Formula & Symmetry & Theory & Elastic shear modulus [GPa] & Young's modulus of elasticity [GPa] & Poisson's ratio & Crystal density [g/cc] & K [GPa] & A^U \\
\hline
SrLa$_{3}$Zn$_{4}$ & P4/mmm, no. 123 & DFT-r2SCAN & 25.8 & 64.8 & 0.25 & 5.87 & 43.9 & 0.36 \\
Hf$_{4}$MnRu$_{5}$ & P4/mmm, no. 123 & DFT-r2SCAN & 103 & 263 & 0.28 & 13 & 201 & 0.19 \\